| Crystal | Symmetry | Case | Theory | Result |
|---|---|---|---|---|
| Ge1 H1 Si3 | - | nanosheet | DFT-PBE | theoretical energy gap 0.61 eV |
| orthorhombic Mo1 Nb1 | Cmmm | point defect v<sub>Nb</sub><sup>0</sup>, 32-atom cell | DFT-PBE | DOS within ~0.4 eV of E<sub>F</sub> 0.784 states/eV per atom |